At the r²SCAN+rVV10//rev-vdW-DF2 level, the reaction Al(iPr-amd)(CH3)* → Al(iPr-amd)* + CH3* on Co(0001) (iPr-amd: N,N'-diisopropylacetamidinate) (remark: the same calculation in rev-vdW-DF2 missed its lab check; its magnetic state may differ from rev-vdW-DF2's) shows an activation energy (E$_a$) relative to the adsorbed reactant state of 1.53 eV.